First-principles data

orthorhombic Sr₄MnTaO₈ (Cmmm, no. 65) / PBE+U / volume 14.6 Å³/atom
rhombohedral InFe₃O₆ (R3, no. 146), -2% (0001) biaxial strain / SevenNet-l3i5 (machine-learned potential) / volume 11.0 Å³/atom